Relaxed structures from a DFT study of Al on C's site next to Sn on C's site in C (Fd-3m)

They can include metastable forms, forms that only their symmetry keeps from distorting, and reference structures, such as a clean host or a free molecule. Many lattices were held, and may come from another functional. Learned potentials proposed many of the starting structures, and made any amorphous part.

A supercell with the defect (1 Al, 214 C and 1 Sn atoms, charge +1), relaxed in r2SCAN:
216
Lattice="0 0 10.6793 0 -10.6793 0 10.6793 0 0" pbc="T T T"
C 0.441 -10.234 0.449
C 4.017 -10.241 0.442
C 7.579 -10.241 0.443
C 5.83 -8.492 0.445
C 9.345 -8.458 0.449
C 4.216 -6.75 0.37
C 7.578 -6.677 0.442
C 5.858 -4.865 0.376
C 9.338 -4.883 0.442
C 2.152 -4.683 0.372
C 0.408 -3.069 0.445
C 7.579 -3.104 0.432
C 4.035 -3.041 0.375
C 2.222 -1.322 0.442
C 5.796 -1.32 0.432
C 9.338 -1.321 0.443
C 2.236 -8.509 0.455
C 0.39 -6.663 0.456
Al 2.474 -6.426 0.693
C 5.028 -3.871 1.145
C 3.129 -9.363 1.349
C 6.701 -9.368 1.334
C 10.219 -9.36 1.343
C 4.971 -7.618 1.333
C 8.461 -7.57 1.339
C 6.698 -5.786 1.333
C 10.216 -5.77 1.349
C 8.454 -3.997 1.333
C 1.281 -3.929 1.334
C 3.113 -2.201 1.333
C 6.695 -2.205 1.328
C 10.211 -2.198 1.335
C 1.329 -0.438 1.339
C 4.903 -0.446 1.333
C 8.456 -0.443 1.334
C 1.265 -7.634 1.415
Sn 3.798 -5.1 2.02
C 2.223 -10.241 2.236
C 5.793 -10.243 2.226
C 9.337 -10.242 2.231
C 4.016 -8.469 2.235
C 7.591 -8.482 2.232
C 9.338 -6.677 2.236
C 0.431 -4.884 2.236
C 7.569 -4.896 2.223
C 5.801 -3.098 2.194
C 9.335 -3.107 2.226
C 0.417 -1.308 2.232
C 4.003 -1.33 2.223
C 7.571 -1.329 2.22
C 0.405 -8.495 2.261
C 5.858 -6.743 2.254
C 2.156 -3.041 2.255
C 2.152 -6.747 2.437
C 1.331 -9.363 3.14
C 4.904 -9.358 3.123
C 8.461 -9.36 3.121
C 6.724 -7.61 3.123
C 10.215 -7.568 3.14
C 8.454 -5.786 3.123
C 6.667 -4.017 3.102
C 10.221 -3.996 3.124
C 1.289 -2.175 3.123
C 4.882 -2.232 3.103
C 8.446 -2.225 3.115
C 6.675 -0.453 3.115
C 3.113 -0.445 3.123
C 10.219 -0.438 3.121
C 3.114 -7.618 3.191
C 5.028 -5.974 3.248
C 1.281 -5.785 3.191
C 2.926 -3.869 3.25
C 0.436 -10.24 4.019
C 4.006 -10.243 4.013
C 7.565 -10.245 4.008
C 2.225 -8.492 4.05
C 5.798 -8.478 4.018
C 9.339 -8.464 4.019
C 0.408 -6.674 4.05
C 7.579 -6.687 4.015
C 5.801 -4.926 4.021
C 9.335 -4.894 4.013
C 0.422 -3.101 4.018
C 3.974 -3.098 4.022
C 7.554 -3.12 3.999
C 2.213 -1.32 4.016
C 5.779 -1.345 3.999
C 9.334 -1.335 4.008
C 4.035 -6.744 4.079
C 2.156 -4.864 4.079
C 3.115 -9.368 4.921
C 6.681 -9.359 4.901
C 10.232 -9.347 4.905
C 1.328 -7.571 4.918
C 4.903 -7.61 4.944
C 8.458 -7.571 4.907
C 3.113 -5.786 4.918
C 6.695 -5.791 4.915
C 10.211 -5.785 4.921
C 1.289 -3.996 4.944
C 4.882 -4.016 4.887
C 8.446 -4.004 4.895
C 3.109 -2.204 4.915
C 6.668 -2.232 4.888
C 10.219 -2.219 4.901
C 4.895 -0.453 4.895
C 1.328 -0.442 4.907
C 8.45 -0.449 4.897
C 2.223 -10.241 5.798
C 5.789 -10.245 5.785
C 9.342 -10.237 5.789
C 0.442 -8.457 5.798
C 4.012 -8.482 5.811
C 7.569 -8.462 5.788
C 2.222 -6.677 5.798
C 5.796 -6.687 5.799
C 9.338 -6.676 5.798
C 0.417 -4.888 5.811
C 4.003 -4.896 5.789
C 7.571 -4.899 5.791
C 2.213 -3.104 5.799
C 5.779 -3.12 5.774
C 9.334 -3.111 5.785
C 0.438 -1.331 5.788
C 4 -1.328 5.791
C 7.561 -1.339 5.78
C 4.901 -9.36 6.681
C 1.334 -9.346 6.682
C 8.458 -9.347 6.678
C 3.119 -7.57 6.681
C 6.687 -7.571 6.678
C 10.233 -7.565 6.682
C 1.329 -5.78 6.682
C 4.903 -5.786 6.674
C 8.456 -5.785 6.676
C 3.113 -3.997 6.674
C 6.675 -4.004 6.666
C 10.219 -3.998 6.681
C 1.328 -2.212 6.678
C 4.895 -2.224 6.666
C 8.45 -2.222 6.67
C 3.115 -0.443 6.676
C 6.677 -0.449 6.67
C 10.232 -0.442 6.678
C 0.445 -10.23 7.568
C 4.011 -10.242 7.557
C 7.569 -10.237 7.562
C 2.23 -8.459 7.564
C 5.799 -8.464 7.558
C 9.349 -8.454 7.568
C 0.441 -6.67 7.564
C 4.017 -6.677 7.557
C 7.579 -6.676 7.557
C 2.223 -4.883 7.557
C 5.793 -4.894 7.555
C 9.337 -4.888 7.557
C 0.436 -3.1 7.558
C 4.006 -3.107 7.555
C 7.565 -3.111 7.554
C 2.223 -1.321 7.557
C 5.789 -1.335 7.554
C 9.342 -1.33 7.562
C 3.124 -9.36 8.438
C 1.333 -7.567 8.448
C 4.92 -7.569 8.435
C 3.129 -5.77 8.436
C 6.701 -5.785 8.431
C 10.219 -5.776 8.439
C 1.331 -3.979 8.435
C 4.904 -3.996 8.441
C 8.461 -3.998 8.439
C 3.115 -2.198 8.431
C 6.681 -2.219 8.439
C 4.901 -0.438 8.439
C 6.686 -9.347 8.452
C 10.237 -9.342 8.457
C 8.462 -7.565 8.453
C 10.232 -2.214 8.452
C 1.334 -0.438 8.453
C 8.458 -0.442 8.452
C 2.23 -10.234 9.34
C 5.799 -10.24 9.335
C 9.349 -10.23 9.344
C 4.041 -8.496 9.303
C 7.578 -8.458 9.341
C 0.45 -8.449 9.349
C 2.236 -6.664 9.289
C 5.83 -6.674 9.307
C 9.345 -6.67 9.34
C 0.405 -4.859 9.304
C 4.016 -4.884 9.33
C 7.591 -4.888 9.317
C 2.225 -3.069 9.307
C 5.798 -3.102 9.321
C 9.339 -3.1 9.335
C 0.442 -1.321 9.341
C 4.012 -1.308 9.316
C 7.569 -1.331 9.337
C 1.333 -9.35 10.232
C 4.92 -9.364 10.23
C 8.462 -9.346 10.233
C 3.197 -7.635 10.163
C 6.698 -7.571 10.227
C 10.228 -7.566 10.232
C 4.971 -5.786 10.18
C 8.461 -5.78 10.228
C 1.265 -5.704 10.164
C 6.724 -3.997 10.188
C 10.215 -3.979 10.23
C 3.114 -3.928 10.18
C 1.328 -2.201 10.227
C 4.903 -2.175 10.188
C 8.458 -2.212 10.227
C 3.119 -0.438 10.228
C 6.687 -0.442 10.227
C 10.233 -0.438 10.233
